{"formula": "substrate-free Hf0.5Zr0.5O2 film 7 cation layers thick, cut parallel to the (100) plane of the tetragonal P42/nmc crystal", "case": "indexed on a 3.6 × 3.6 × 5.2 Å cell, Hf and Zr in alternate planes, bare", "xc": "r²SCAN+rVV10", "remark": "not checked against measurements; it may have no barrier to the lower form; only metastable", "surface energy σ (mean of both faces) [J m⁻²]": 1.92, "E − E_min (E_min: lowest energy found for this film) [meV per cation]": 45}